- Sc3Mn2PtGe3 (Amm2), opposite spins on successive (010) layers: vdW-DF2 mean atomic volume 18.0 Å³/atom